## Bi segregated at the Σ9 (221)[1-10] symmetric tilt grain boundary in bcc Mo, substituted for Mo where the boundary is most open, one solute atom per 0.89 nm² of grain boundary
r2SCAN results
remark: this method missed its lab check
impurity segregation energy with respect to the substitutional position in bulk Mo (negative = attractive): -1.93 eV